Calculated properties

LDA on r²SCAN+rVV10 geometries predicts that a w-Al0.67Sc0.33N(0001) capacitor (Pt(111) electrodes, shorted, V = 0) (8 cation planes thick, ordered alloy with zigzag chains of the rarer cation, fcc Pt strained to fit the film, single domain, with In in place of all the outermost cations at its top interface) (remark: not checked against measurements; an interface reacted) has an energy difference between the polarities (polarized up minus down) of -1.57 J/m².